Computed values

SiHI2(ads) → SiI2(ads) + H(ads) on hexagonal MoSi2(10-11) (Si termination) by harmonic transition-state theory on rev-vdW-DF2 (remark: this method missed its lab check on barriers; the surface itself rearranges; an adsorbate has partly split; the saddle has no imaginary mode on a rigid slab; the barrier may be too low, as DFT didn't follow the whole path) => log₁₀ of the forward rate constant k_f (s⁻¹) at 200 °C 11.7, log₁₀ of the forward rate constant k_f (s⁻¹) at 300 °C 11.8, log₁₀ of the forward rate constant k_f (s⁻¹) at 400 °C 12.0
Mo(110): SiH3OC(CH3)(CHC(CH3)(O))* -> SiH2OC(CH3)(CHC(CH3)(O))* + H* by harmonic transition-state theory on r2SCAN+rVV10//rev-vdW-DF2 (remark: the same calculation in rev-vdW-DF2 missed its lab check on barriers; a lower, chelated state may have been missed; it probably has a faster way to split) => log₁₀ of the forward rate constant k_f (s⁻¹) at 200 °C 13.0, log₁₀ of the forward rate constant k_f (s⁻¹) at 300 °C 13.1, log₁₀ of the forward rate constant k_f (s⁻¹) at 400 °C 13.1